Relaxed structures from a DFT study of these cases:
- the reaction Ti(Me2amd)* + H(Me2amd)(g) → Ti(Me2amd)2* + H* (on O) (Me2amd = N,N'-dimethylacetamidinate) at a top Ti atom (originally bonded to 5 O) on bare rutile TiO2(110)
- a top Ti atom (originally bonded to 5 O) carrying 1 Me2amd (the surface has 1 H on its O atoms; Me2amd = N,N'-dimethylacetamidinate) on bare rutile TiO2(110)
- a top Ti atom (originally bonded to 5 O) carrying 2 Me2amd (the surface has 2 H on its O atoms; Me2amd = N,N'-dimethylacetamidinate) on bare rutile TiO2(110)

They can include metastable forms and reference structures, such as a clean host or a free molecule. Learned potentials proposed many of the starting structures, and made any amorphous part.

A slab (C8H32N4O78Ti36), relaxed in r2SCAN+rVV10 with the first 54 atoms held:
158
Lattice="10.9719 0 0 3.3121 10.4601 0 0 0 30" pbc="T T F"
H 0.693 0.504 6
H 3.074 2.247 6
H 5.455 3.991 6
H 7.835 5.734 6
H 10.216 7.477 6
H 12.597 9.221 6
H 6.201 1.511 6.433
O 2.484 1.582 6.391
O 4.865 3.325 6.391
H 8.581 3.255 6.433
H 10.962 4.998 6.433
O 7.245 5.068 6.391
H 2.371 6.741 6.433
O 9.626 6.812 6.391
H 4.751 8.485 6.433
O 12.007 8.555 6.391
H 7.132 10.228 6.433
O 3.415 10.299 6.391
O 6.676 0.872 7.001
O 9.057 2.615 7.001
O 11.438 4.358 7.001
O 2.846 6.102 7.001
O 5.227 7.845 7.001
O 7.608 9.588 7.001
Ti 0 0 8.27
Ti 5.486 0 8.27
O 9.032 0.152 8.27
O 4.321 1.591 8.27
Ti 2.381 1.743 8.27
Ti 7.867 1.743 8.27
O 11.413 1.895 8.27
O 6.701 3.335 8.27
Ti 4.761 3.487 8.27
Ti 10.247 3.487 8.27
O 2.821 3.639 8.27
O 9.082 5.078 8.27
Ti 1.656 5.23 8.27
Ti 7.142 5.23 8.27
O 5.202 5.382 8.27
O 11.463 6.821 8.27
Ti 4.037 6.973 8.27
Ti 9.523 6.973 8.27
O 7.583 7.125 8.27
O 2.871 8.565 8.27
Ti 6.417 8.717 8.27
Ti 11.903 8.717 8.27
O 9.963 8.869 8.27
O 5.252 10.308 8.27
O 6.676 0.872 9.538
O 9.057 2.615 9.538
O 11.438 4.358 9.538
O 2.846 6.102 9.538
O 5.227 7.845 9.538
O 7.608 9.588 9.538
O 2.401 1.734 10.31
O 4.769 3.468 10.292
O 7.145 5.207 10.284
O 9.543 6.963 10.28
O 11.942 8.718 10.284
O 3.346 10.459 10.292
Ti 8.318 6.063 11.41
Ti 10.772 7.856 11.41
O 8.634 0.712 11.529
O 4.764 1.008 11.549
O 11 2.461 11.535
O 7.131 2.758 11.543
O 2.412 4.206 11.546
Ti 5.869 4.268 11.491
O 9.503 4.512 11.534
O 4.801 5.933 11.547
O 11.876 6.256 11.546
O 7.199 7.674 11.533
O 9.573 9.418 11.521
Ti 13.218 9.654 11.489
Ti 1.285 0.897 11.634
Ti 6.673 0.859 11.565
Ti 3.515 2.567 11.634
Ti 9.081 2.595 11.565
Ti 11.453 4.343 11.603
Ti 2.861 6.094 11.633
Ti 5.24 7.825 11.634
O 3.301 7.997 11.56
Ti 7.618 9.572 11.604
O 5.691 9.724 11.559
O 2.396 1.738 12.828
O 7.181 5.218 12.801
O 9.537 6.969 12.821
O 11.892 8.721 12.801
O 10.969 0.016 12.862
O 4.794 3.46 12.862
O 6.693 0.848 13.523
O 9.079 2.61 13.523
O 11.435 4.335 13.522
O 2.846 6.09 13.517
O 5.265 7.83 13.517
O 7.648 9.584 13.522
Ti 7.154 5.175 14.572
Ti 9.539 6.965 14.588
Ti 11.925 8.754 14.572
Ti 7.883 1.733 14.666
Ti 4.681 3.48 14.839
O 5.272 5.363 14.848
O 2.836 8.562 14.841
Ti 3.425 10.447 14.839
O 9.021 0.138 14.898
O 6.748 3.327 14.893
O 2.845 3.598 14.866
Ti 10.37 3.575 14.911
O 9.084 5.087 14.947
Ti 1.704 5.288 14.944
O 11.453 6.872 14.931
Ti 4.053 6.962 14.941
O 7.627 7.052 14.939
Ti 6.402 8.637 14.945
O 5.263 10.326 14.863
Ti 8.709 10.351 14.912
O 9.997 8.838 14.954
O 4.265 1.572 15.128
O 11.503 1.892 15.132
Ti 2.398 1.732 15.582
O 11.434 4.438 16.042
O 7.644 9.488 16.043
O 6.693 0.888 16.13
O 9.074 2.579 16.13
O 2.885 6.097 16.067
O 5.22 7.83 16.067
H 6.243 1.569 16.646
H 9.523 1.898 16.646
N 4.71 3.708 16.958
N 3.397 10.214 16.957
H 6.768 4.03 17.079
H 12.313 9.877 17.077
N 2.266 0.472 17.314
N 2.529 2.992 17.314
H 5.803 5.491 17.396
H 13.29 8.422 17.387
C 5.854 4.404 17.543
C 13.23 9.508 17.539
C 3.571 3.727 17.668
C 4.535 10.2 17.671
H 4.188 1.14 17.763
H 11.581 2.324 17.772
C 3.425 0.502 18.199
C 1.372 2.966 18.202
H 11.898 3.954 18.311
H 7.182 9.974 18.313
H 5.947 4.206 18.613
H 13.136 9.699 18.611
H 4.125 5.456 18.813
H 4.047 8.428 18.766
C 3.481 4.586 18.903
C 4.611 9.346 18.91
H 2.464 4.933 19.056
H 5.636 9.082 19.145
H 3.17 0.902 19.188
H 1.63 2.574 19.193
H 3.781 4.025 19.794
H 4.191 9.872 19.773

A slab (C8H32N4O78Ti36), relaxed in r2SCAN+rVV10 with the first 54 atoms held:
158
Lattice="10.9719 0 0 3.3121 10.4601 0 0 0 30" pbc="T T F"
H 0.693 0.504 6
H 3.074 2.247 6
H 5.455 3.991 6
H 7.835 5.734 6
H 10.216 7.477 6
H 12.597 9.221 6
H 6.201 1.511 6.433
O 2.484 1.582 6.391
O 4.865 3.325 6.391
H 8.581 3.255 6.433
H 10.962 4.998 6.433
O 7.245 5.068 6.391
H 2.371 6.741 6.433
O 9.626 6.812 6.391
H 4.751 8.485 6.433
O 12.007 8.555 6.391
H 7.132 10.228 6.433
O 3.415 10.299 6.391
O 6.676 0.872 7.001
O 9.057 2.615 7.001
O 11.438 4.358 7.001
O 2.846 6.102 7.001
O 5.227 7.845 7.001
O 7.608 9.588 7.001
Ti 0 0 8.27
Ti 5.486 0 8.27
O 9.032 0.152 8.27
O 4.321 1.591 8.27
Ti 2.381 1.743 8.27
Ti 7.867 1.743 8.27
O 11.413 1.895 8.27
O 6.701 3.335 8.27
Ti 4.761 3.487 8.27
Ti 10.247 3.487 8.27
O 2.821 3.639 8.27
O 9.082 5.078 8.27
Ti 1.656 5.23 8.27
Ti 7.142 5.23 8.27
O 5.202 5.382 8.27
O 11.463 6.821 8.27
Ti 4.037 6.973 8.27
Ti 9.523 6.973 8.27
O 7.583 7.125 8.27
O 2.871 8.565 8.27
Ti 6.417 8.717 8.27
Ti 11.903 8.717 8.27
O 9.963 8.869 8.27
O 5.252 10.308 8.27
O 6.676 0.872 9.538
O 9.057 2.615 9.538
O 11.438 4.358 9.538
O 2.846 6.102 9.538
O 5.227 7.845 9.538
O 7.608 9.588 9.538
O 2.403 1.732 10.312
O 4.769 3.465 10.292
O 7.147 5.205 10.283
O 9.545 6.96 10.279
O 11.945 8.716 10.283
O 3.347 10.458 10.293
Ti 8.32 6.055 11.408
Ti 10.771 7.856 11.407
O 8.632 0.709 11.527
O 11.002 2.46 11.531
O 7.135 2.758 11.543
O 2.412 4.205 11.545
Ti 5.867 4.263 11.496
O 9.502 4.509 11.541
O 4.802 5.932 11.543
O 11.877 6.256 11.548
O 7.2 7.672 11.527
O 9.577 9.421 11.518
Ti 13.221 9.65 11.49
Ti 1.289 0.897 11.629
Ti 6.669 0.858 11.566
O 4.762 1.006 11.552
Ti 3.518 2.569 11.644
Ti 9.081 2.585 11.566
Ti 11.452 4.338 11.601
Ti 2.858 6.092 11.632
Ti 5.243 7.816 11.633
O 3.303 7.997 11.562
Ti 7.615 9.566 11.596
O 5.693 9.723 11.561
O 2.392 1.738 12.831
O 7.18 5.222 12.801
O 9.536 6.976 12.82
O 11.891 8.728 12.797
O 10.967 0.014 12.866
O 4.797 3.46 12.86
O 6.687 0.864 13.529
O 9.087 2.585 13.527
O 11.437 4.327 13.519
O 2.852 6.086 13.514
O 5.272 7.823 13.516
O 7.656 9.568 13.517
Ti 7.155 5.179 14.571
Ti 9.541 6.972 14.587
Ti 11.928 8.75 14.565
Ti 7.872 1.749 14.68
O 5.279 5.361 14.849
O 2.842 8.554 14.837
Ti 3.427 10.432 14.838
O 9.025 0.125 14.935
O 6.755 3.324 14.887
Ti 4.683 3.473 14.865
O 2.847 3.595 14.858
Ti 10.365 3.579 14.907
O 9.088 5.081 14.939
Ti 1.704 5.285 14.94
O 11.459 6.866 14.921
Ti 4.058 6.953 14.938
O 7.631 7.046 14.943
Ti 6.402 8.635 14.945
O 5.269 10.32 14.853
Ti 8.687 10.371 14.898
O 10.006 8.831 14.973
O 4.266 1.567 15.101
O 11.5 1.88 15.141
Ti 2.388 1.732 15.566
O 11.434 4.437 16.038
O 7.656 9.48 16.038
O 6.678 0.881 16.129
O 9.081 2.574 16.137
O 2.885 6.094 16.063
O 5.224 7.825 16.066
H 9.565 1.896 16.626
H 7.132 0.295 16.74
N 4.665 3.722 16.945
N 3.448 10.182 16.97
H 6.731 3.908 17.104
H 12.401 9.697 17.053
N 2.307 0.485 17.298
N 2.492 2.998 17.299
H 5.853 5.433 17.403
H 13.459 8.33 17.436
C 5.838 4.344 17.551
C 13.328 9.413 17.554
H 4.249 1.155 17.672
C 3.533 3.73 17.659
C 4.591 10.205 17.677
H 11.553 2.311 17.762
C 3.485 0.553 18.157
C 1.342 2.955 18.192
H 11.861 3.939 18.317
H 7.232 10.026 18.315
H 5.895 4.142 18.622
H 13.189 9.633 18.616
H 4.126 5.417 18.848
H 4.251 8.394 18.756
C 3.444 4.574 18.905
C 4.679 9.379 18.935
H 2.436 4.961 19.025
H 3.252 1.007 19.128
H 1.609 2.555 19.178
H 5.702 9.251 19.267
H 4.116 9.849 19.746
H 3.686 3.99 19.798

A slab (C8H32N4O78Ti36), relaxed in r2SCAN+rVV10 with the first 54 atoms held:
158
Lattice="10.9719 0 0 3.3121 10.4601 0 0 0 30" pbc="T T F"
H 0.693 0.504 6
H 3.074 2.247 6
H 5.455 3.991 6
H 7.835 5.734 6
H 10.216 7.477 6
H 12.597 9.221 6
H 6.201 1.511 6.433
O 2.484 1.582 6.391
O 4.865 3.325 6.391
H 8.581 3.255 6.433
H 10.962 4.998 6.433
O 7.245 5.068 6.391
H 2.371 6.741 6.433
O 9.626 6.812 6.391
H 4.751 8.485 6.433
O 12.007 8.555 6.391
H 7.132 10.228 6.433
O 3.415 10.299 6.391
O 6.676 0.872 7.001
O 9.057 2.615 7.001
O 11.438 4.358 7.001
O 2.846 6.102 7.001
O 5.227 7.845 7.001
O 7.608 9.588 7.001
Ti 0 0 8.27
Ti 5.486 0 8.27
O 9.032 0.152 8.27
O 4.321 1.591 8.27
Ti 2.381 1.743 8.27
Ti 7.867 1.743 8.27
O 11.413 1.895 8.27
O 6.701 3.335 8.27
Ti 4.761 3.487 8.27
Ti 10.247 3.487 8.27
O 2.821 3.639 8.27
O 9.082 5.078 8.27
Ti 1.656 5.23 8.27
Ti 7.142 5.23 8.27
O 5.202 5.382 8.27
O 11.463 6.821 8.27
Ti 4.037 6.973 8.27
Ti 9.523 6.973 8.27
O 7.583 7.125 8.27
O 2.871 8.565 8.27
Ti 6.417 8.717 8.27
Ti 11.903 8.717 8.27
O 9.963 8.869 8.27
O 5.252 10.308 8.27
O 6.676 0.872 9.538
O 9.057 2.615 9.538
O 11.438 4.358 9.538
O 2.846 6.102 9.538
O 5.227 7.845 9.538
O 7.608 9.588 9.538
O 2.408 1.732 10.312
O 4.768 3.467 10.296
O 7.142 5.205 10.283
O 9.548 6.965 10.279
O 11.95 8.719 10.29
O 3.347 10.451 10.298
Ti 8.324 6.056 11.405
Ti 10.773 7.854 11.413
O 8.644 0.708 11.528
O 11.006 2.461 11.528
O 7.129 2.759 11.547
O 2.41 4.202 11.534
Ti 5.868 4.27 11.491
O 9.501 4.518 11.528
O 4.798 5.937 11.548
O 11.886 6.257 11.538
O 7.19 7.668 11.529
O 9.578 9.411 11.525
Ti 13.223 9.639 11.495
Ti 6.685 0.843 11.591
Ti 1.285 0.915 11.614
O 4.764 1.008 11.563
Ti 9.062 2.588 11.557
Ti 11.467 4.343 11.556
Ti 2.872 6.078 11.628
Ti 5.245 7.834 11.648
O 3.297 7.985 11.574
Ti 7.615 9.562 11.638
O 5.686 9.721 11.56
Ti 3.543 2.545 11.655
O 2.39 1.739 12.832
O 7.159 5.247 12.798
O 9.543 6.969 12.814
O 11.918 8.7 12.814
O 4.765 3.498 12.867
O 3.336 10.45 12.881
O 6.71 0.83 13.502
O 9.078 2.607 13.488
O 11.449 4.367 13.501
O 2.85 6.039 13.546
O 5.258 7.843 13.543
O 7.628 9.545 13.519
Ti 10.239 3.527 14.632
Ti 7.124 5.219 14.567
Ti 9.558 6.957 14.582
Ti 11.967 8.721 14.585
Ti 0.055 0.121 14.82
O 4.311 1.589 14.839
O 6.759 3.351 14.841
O 9.045 0.112 14.896
Ti 7.763 1.672 14.87
O 11.443 1.915 14.877
Ti 4.752 3.423 14.867
O 9.084 5.07 14.882
O 5.259 5.348 14.904
O 2.868 8.571 14.919
O 10.032 8.8 14.933
Ti 8.796 10.388 14.926
Ti 1.763 5.305 14.951
O 11.47 6.824 14.956
Ti 4.087 7.019 14.981
O 7.651 7.054 14.965
Ti 6.456 8.676 14.969
O 5.279 10.376 15.124
O 2.812 3.548 15.154
Ti 2.468 1.712 15.564
O 6.684 0.855 16.038
O 7.695 9.493 16.038
O 9.077 2.59 16.087
O 11.361 4.38 16.076
O 2.883 6.096 16.087
O 5.265 7.828 16.089
H 9.585 1.905 16.549
H 11.659 3.593 16.576
N 5.019 3.258 16.949
N 10.81 0.3 17.029
H 5.854 5.156 17.133
H 13.267 8.862 17.093
N 3.674 1.398 17.281
N 1.255 2.122 17.366
H 7.025 3.835 17.392
C 4.694 2.161 17.643
C 5.989 4.162 17.559
C 13.212 9.797 17.65
H 12.171 10.146 17.645
H 5.757 10.223 17.707
C 11.284 1.274 17.803
H 2.55 3.701 17.81
C 3.274 0.304 18.157
C 1.787 3.112 18.315
H 7.387 10.038 18.288
H 11.985 3.811 18.645
H 5.828 4.261 18.634
H 13.497 9.56 18.676
H 6.498 2.17 18.804
C 5.481 1.794 18.875
H 5.525 0.715 18.987
H 2.962 0.671 19.143
H 9.683 1.182 19.239
C 10.741 1.433 19.204
H 2.235 2.65 19.2
H 10.867 2.445 19.573
H 5.02 2.208 19.777
H 0.29 0.76 19.891
